Q: What does DFT-r2SCAN give for cubic Y4IrAl12 in Im-3m?
A: The single-crystal elastic constant C11 is 184 GPa, the single-crystal elastic constant C12 is 46.3 GPa and the single-crystal elastic constant C44 is 73.2 GPa.

Task: estimate the r2SCAN shifted to the HSE06 gap result for rhombohedral Na3PtPu3S8 in R-3m.
Answer: static refractive index n(0) 2.56, electronic part of the relative permittivity (εel) 6.54, index of refraction n for 589 nm light 3.27, optical birefringence (λ → ∞) 0.510, 589 nm birefringence 1.283 and direct absorption edge (α = 1 μm⁻¹) 1.76 eV

Q: What does DFT-r2SCAN give for Au2MnAl in Fm-3m?
A: The compression modulus is 134 GPa.

Q: What does r2SCAN+rVV10 shifted to the HSE06 gap give for triclinic C16H11FO4 in P-1?
A: The refractive index at 589 nm in a direction 41° from the b axis is 1.65, the n at 589 nm along the indicatrix axis 20° from the crystallographic c axis is 1.95 and the RI at 589 nm (vibration direction 36° from a) is 2.22.

Q: What does DFT-r2SCAN give for orthorhombic Ti6Pd5Al in Immm?
A: The Pd–Al nearest-neighbor distance is 2.72 Å, the Ti–Pd nearest-neighbor distance is 2.75 Å and the minimum Ti–Ti interatomic distance is 2.77 Å.

Task: estimate the r2SCAN+rVV10 result for triclinic C6H6Cl2CuN4 in P-1.
Answer: EFG tensor eigenvalue Vzz for Cu -10.7 ×10²¹ V/m², Cu-site field-gradient asymmetry parameter 0.18, magnitude of the Cu quadrupole coupling constant 57.0 MHz and highest pure quadrupole resonance frequency of copper 28.6 MHz

Q: What does r2SCAN+rVV10 give for trigonal NaLiPuCl6 in P-31c?
A: The spontaneous magnetization is 0.21 T.

Task: estimate the DFT-r2SCAN result for Ba2Rh2Ir3B4 in Fmmm.
Answer: average Bader volume of Ba 21.2 Å³, average Bader volume of Rh 16.1 Å³, average Bader volume of Ir 19.1 Å³ and average Bader volume of B 8.5 Å³

Task: estimate the r2SCAN+U result for tetragonal Ba2V5O9 in P4/mmm.
Answer: plasma energy ħω_p 1.13 eV, rms electron group velocity at EF 2.49 ×10⁵ m/s, resistivity–mean free path product (ρλ) 101 ×10⁻¹⁶ Ω m², minimum unscreened plasma frequency 0.01 eV, highest plasma frequency ωp in any direction 1.39 eV and product of resistivity and electron mean free path along the most favourable axis 67.1 ×10⁻¹⁶ Ω m²

Q: What does r2SCAN+U give for RbK2GdCr2O8 in C2?
A: The Gd 4f orbital occupancy per atom is 7.1, the occupied Gd 4f band center relative to the valence band maximum is -3.93 eV, the Cr 3d orbital occupancy per atom is 3.9, the occupied Cr 3d band center relative to the valence band maximum is -4.97 eV, the O 2p orbital occupancy per atom is 4.9 and the occupied O 2p band center relative to the valence band maximum is -3.92 eV.

Task: estimate the DFT-r2SCAN result for monoclinic SrGa2Si2O8 in P2_1/c.
Answer: average Bader charge of Sr 1.72 e, average Bader charge of Ga 1.99 e, average Bader charge of Si 3.32 e and average Bader charge of O -1.54 e

Q: What does r2SCAN+U give for orthorhombic MnGa2SbO8 in Cmmm?
A: The ΔHf is -1.8 eV atom⁻¹.

Q: What does DFT-r2SCAN give for Y3Ni3Al in Cmcm?
A: The Y 4d partial density of states at the Fermi level per eV per Y atom is 0.72, the Ni 3d partial density of states at the Fermi level per eV per Ni atom is 0.54 and the Al 3p partial density of states at the Fermi level per eV per Al atom is 0.87.

Q: What does DFT-r2SCAN give for Sc5Si4 in Pnma?
A: The minimum Si–Si interatomic distance is 2.45 Å and the Sc–Si nearest-neighbor distance is 2.68 Å.

Q: What does DFT-r2SCAN give for cubic Ru2AlSn in Fm-3m?
A: The plasma energy ħω_p is 5.94 eV, the rms electron group velocity at EF is 8.24 ×10⁵ m/s and the resistivity–mean free path product (ρλ) is 11.9 ×10⁻¹⁶ Ω m².

Q: What does DFT-HSE06 give for monoclinic ZnFe3O(PO4)3 in P2_1/m?
A: The magnitude of the largest Fe magnetic moment within atomic spheres is 4.07 μ_B and the magnitude of the largest O magnetic moment within atomic spheres is 0.12 μ_B.

Task: estimate the DFT-r2SCAN result for NaAu2 in Fd-3m (remark: metallic, and in good metals electrons carry most of the heat).
Answer: carrier thermal conductivity at 300 K according to the Wiedemann–Franz law 71 W/m-K, B/G 2.72, longitudinal wave speed cL 3.30 km/s, transverse sound velocity 1.64 km/s, average elastic wave velocity vm 1.84 km/s, Debye temperature 201 K and minimum lattice contribution to the thermal conductivity 0.50 W/m-K

Q: What does DFT-r2SCAN give for orthorhombic LaZn7Al5 in Imm2?
A: The unscreened free-carrier plasma energy ħω_p is 5.63 eV, the minimum Drude plasma frequency over polarization directions is 4.99 eV, the lowest plasmon excitation energy is 13.21 eV, the plasmonic quality factor −ε1/ε2 at 633 nm is 0.74, the solar absorptance at zero transmittance is 24 % and the T_vis of a 10 nm film is 12 %.

Q: What does DFT-r2SCAN give for orthorhombic Ca3GaSi3 in Imm2?
A: The lightness (L*) is 66, the color coordinate a* is -3, the b* coordinate in CIELAB colour space is -8 and the CIELAB chroma C* is 9.

Q: What does r2SCAN+rVV10 give for RbBe2ScCl8 in R-3?
A: The average Bader charge of Rb is 0.89 e, the average Bader charge of Be is 1.72 e, the average Bader charge of Sc is 2.04 e and the average Bader charge of Cl is -0.80 e.

Task: estimate the DFT-r2SCAN result for orthorhombic Ti3Nb2In3 in Immm.
Answer: EFG tensor eigenvalue Vzz for Nb 3.50 ×10²¹ V/m², Nb-site field-gradient asymmetry parameter 0.16, magnitude of the Nb quadrupole coupling constant 27.1 MHz and highest pure quadrupole resonance frequency of niobium 4.50 MHz

Q: What does DFT-r2SCAN give for rhombohedral Ti2Al4C5 in R-3m?
A: The modulus of elasticity in shear is 132 GPa, the tensile modulus is 324 GPa, the Poisson ratio is 0.23, the calculated density is 3.64 g/cm^3, the modulus of hydrostatic compression is 199 GPa and the elastic anisotropy (universal index) is 0.13.

Q: What does DFT-r2SCAN give for hexagonal HfTi2 in P6/mmm?
A: The single-crystal elastic constant C11 is 176 GPa, the single-crystal elastic constant C12 is 60.9 GPa, the single-crystal elastic constant C13 is 57.5 GPa, the single-crystal elastic constant C33 is 247 GPa and the single-crystal elastic constant C44 is 63.5 GPa.

Q: What does DFT-r2SCAN give for beta-TiCu4?
A: The density of states at the Fermi level is 0.46 per eV per atom.

Q: What does DFT-r2SCAN give for orthorhombic HfGe2 in Fddd?
A: The magnitude of the Ge quadrupole coupling constant is 56.9 MHz and the highest pure quadrupole resonance frequency of germanium is 9.37 MHz.

Q: What does r2SCAN+rVV10 give for Y3Te2Se2 in C2/m?
A: The density of states at the Fermi level is 0.28 per eV per atom.

Q: What does r2SCAN shifted to the HSE06 gap give for monoclinic Fr3YF7 in Cm?
A: The direct absorption edge (α = 1 μm⁻¹) is 3.01 eV, the calculated absorption onset energy minus bandgap is 0.12 eV, the direct absorption edge (α = 10 μm⁻¹) is 3.32 eV, the α at 589 nm (direct transitions only) is 0.00 per μm and the theoretical maximum power conversion efficiency of a 0.5 μm thick solar cell from direct absorption is 4.4 %.

Task: estimate the DFT-r2SCAN result for tetragonal WCoNi2 in I-4m2.
Answer: average Bader charge of W 0.76 e, average Bader charge of Co -0.16 e and average Bader charge of Ni -0.30 e

Task: estimate the r2SCAN+rVV10 result for hexagonal ZnIn2S4 in P-3m1.
Answer: me* 0.27 m0

Task: estimate the r2SCAN+U+rVV10 result for rhombohedral TiGeO3 in R-3.
Answer: ΔHf -2.4 eV atom⁻¹

Q: What does DFT-r2SCAN give for rhombohedral Rb2ZrW3O12 in R-3m?
A: The cohesive energy with SOC is 6.13 eV atom⁻¹.

Task: estimate the DFT-r2SCAN result for orthorhombic Sc5Tl6 in Immm.
Answer: cell volume per atom 24 Å3/atom